At the DFT (PBEsol) level, Na2Ge2Cl3Br3 in P-4m2 shows a density of 3.067 g/cc, a mean nearest-neighbour distance of 2.817 Å, a cell parameter a of 5.257 Å, a cell parameter along the c axis of 10.53 Å and an average Na-site bond length (12 nearest neighbors) of 3.720 Å. According to DFT (PBE), CuO8Rh4Zn in #216 (under biaxial strain of -2.4% in the (111) plane) has an average volume per atom of 11.2 Å³/atom. According to RPBE, rock salt MgS (under biaxial strain of +0.75% in the (111) plane) has a hole effective mass (harmonic mean over directions) of 0.529 m_0. At the PET-OMat-S+D3(BJ) (machine-learned potential) level, S5Se3Zn8 in #156 (under biaxial strain of +3% in the (0001) plane) shows an average volume per atom of 21.5 Å³/atom. According to PBE+D3+SOC, matlockite-type SrFBr in P4/nmm (+5.4% shear strain between [001] and [110]) has a hole effective mass (harmonic mean over directions) of 1.165 m_0. According to DFT (r2SCAN), C12CdMg in #191 (remark: doubtful) has a D(E) averaged from about 0.4 eV below to about 0.4 eV above E_F of 0.133 states/eV per atom. According to SevenNet-0 (machine-learned potential), AgAl4RhRu2 in #166 has an average volume per atom of 14.1 Å³/atom. At the DFT (PBE) level, AgNi in #65 shows a magnetic moment per atom of 0.13 μ_B/atom. According to DFT (r2SCAN), GeO6SiTi in #3 has a formation enthalpy of -2.66 eV per atom. At the DFT (PBE) level, TaReAl10 in P312 shows a D(E) averaged from about 0.4 eV below to about 0.4 eV above E_F of 0.206 states/eV per atom. At the DFT (PBEsol) level, Ge3Si2 in R-3m (+2.4% biaxial strain in the (0001) plane, other dimensions held) shows a mean nearest-neighbour distance of 2.428 Å, a shortest Si–X distance (X in the first shell) of 2.412 Å and a first-shell Si bond distance (max.) of 2.453 Å. According to DFT (PBEsol), Al3As2GaSb2 in #42 has an average volume per atom of 26.6 Å³/atom. At the PET-MAD-S 1.6 (machine-learned potential) level, Nb5P6 in #193 (under biaxial strain of -1.5% in the (0001) plane) shows an average volume per atom of 16.5 Å³/atom. According to DFT (PBEsol), As3Ga5P2 in #44 (ε_[010] = +1%, uniaxial) has a cell parameter a of 3.941 Å, a unit-cell edge length b of 19.89 Å, a cell parameter along the c axis of 5.539 Å, a density of 4.861 g/cc, a mean nearest-neighbour distance of 2.389 Å and a shortest Ga–X distance (X in the first shell) of 2.364 Å. According to PBE+D3(BJ), AsB4N3 in #187 (keeping the B4N3P lattice) (remark: doubtful) has a calculated electronic band gap of 0.19 eV. At the r²SCAN+D3(BJ) level, CdSSe4 in Pmn21 (-0.8% uniaxial strain along [100]) shows a calculated electronic band gap of 0.85 eV.